Calculated properties

CuAu-I Ga₀.₅Al₀.₅As, -2% biaxial strain in the (001) plane by LDA => softest optical mode frequency at q = 0 (negative if unstable) 78.31 cm^-1
cesium sodium lanthanum chloride (P4/mmm, #123), at 6 GPa by HSE06@PBE => calculated minimum direct energy gap 5.310 eV